Calculated properties

According to DD-PBE0, H interstitial in 3:1:2 (In:Si:Zn) amorphous In-Si-Zn oxide (remark: a learned potential made the glass; not checked against measurements; some of its traps are shallow in r2SCAN, and may ionise in a larger cell) has a standard deviation over samples of the transition level (+1/-1, between each charge's most stable site) of 0.17 eV.